DFT results

compound	symmetry	method	calculated minimum direct energy gap [eV]
Li$_{2}$ZnGeO$_{4}$	Pmn2$_{1}$	DFT-PBEsol	3.13